According to r²SCAN, the (110) Ag2BeSiSe4 surface (Pc, No. 7) has a surface energy of 0.24 J/m².
At the r2SCAN+rVV10 level, the (211) MgSnP2 surface (I-42d, No. 122) shows a surface energy of 0.99 J/m².
At the r2SCAN+rVV10 level, the (201) surface of Ag3Al5 (Cm) shows a surface energy of 1.13 J/m².
According to r²SCAN, the (101) surface of MgZn7Sn8As16 (I-4) (remark: may be polar) has a surface energy of 0.76 J/m².
At the r²SCAN level, the (131) surface of Th3RuTe2 (C2/m) shows a surface energy of 0.77 J/m².
According to r²SCAN, the (010) Rh16NbW7O48 surface (Fmmm, No. 69) has a surface energy of 1.30 J/m².
At the r2SCAN+rVV10 level, the (100) MgSc2Te4 surface (Fd-3m, No. 227) shows a surface energy of 0.59 J/m².
According to r²SCAN, the (310) Co3Be5 surface (Im-3m, No. 229) (spin-unpolarized) has a surface energy of 3.02 J/m².
At the r2SCAN+rVV10 level, the (100) tin sesquioxide surface (P2_1/c, No. 14) shows a surface energy of 0.21 J/m².
According to r²SCAN, the (001) LaMg4Cu2 surface (P4_2/mnm, No. 136) has a surface energy of 1.03 J/m².
According to r²SCAN, the (110) surface of Ni3In2O8 (C2/m) has a surface energy of 1.13 J/m².
At the r2SCAN+rVV10 level, the (0001) surface of BiCuTe2 (P3m1) shows a surface energy of 0.27 J/m².
At the r²SCAN level, the (110) trirutile-type magnesium tantalate surface shows a surface energy of 1.07 J/m².
At the r²SCAN level, the (201) surface of LaAg3Au (P21/m) shows a surface energy of 0.89 J/m².
According to r²SCAN, the (100) Ga7Al24WN32 surface (P1, No. 1) has a surface energy of 2.10 J/m².
At the r²SCAN level, the (110) CsSbS2 surface (P2_1/c, No. 14) shows a surface energy of 0.14 J/m².
At the r²SCAN level, the (10-11) SrZn2P2 surface (P-3m1, No. 164) shows a surface energy of 0.48 J/m².
According to r²SCAN, the (001) surface of wollastonite (CaSiO3) (P-1) has a surface energy of 0.78 J/m².
At the r²SCAN level, the (110) inverse perovskite Ca3PbO surface (remark: may be polar) shows a surface energy of 1.33 J/m².
At the r²SCAN level, the (10-1) surface of Ba2SiTe4 (P21/m) shows a surface energy of 0.20 J/m².
At the r2SCAN+rVV10 level, the (103) ThW2Si2C surface (P4/mmm, No. 123) shows a surface energy of 2.31 J/m².
According to r²SCAN, the (2-1-12) surface of Hf6CN (P-31c) has a surface energy of 2.13 J/m².
According to r²SCAN, the (111) Sc2Ni2Sn surface (P4/mbm, No. 127) (spin-unpolarized) has a surface energy of 1.45 J/m².
According to PBEsol, the (105) BaZnBi2 surface (I4/mmm, No. 139) has a surface energy of 0.48 J/m².